A H interstitial paired with Na on the Sn site in romarchite (OSn) (charge 0, C1 symmetry, local vibrational mode: the highest of 3, mainly a stretch of O-H) was studied in HSE06 at r²SCAN's lattice, where its ω_harm equals 3492 cm⁻¹.
splitting of chemisorbed AlHF₂ into adsorbed AlHF and a fluorine adatom on Al-terminated NiAl(100) was studied in r²SCAN+rVV10//rev-vdW-DF2 (remark: the same calculation in rev-vdW-DF2 missed its lab check), where its E_TS − E_IS, with the adsorbed reactant as initial state equals 0.58 eV and its transition-state energy relative to the gas-phase reactant equals -2.31 eV.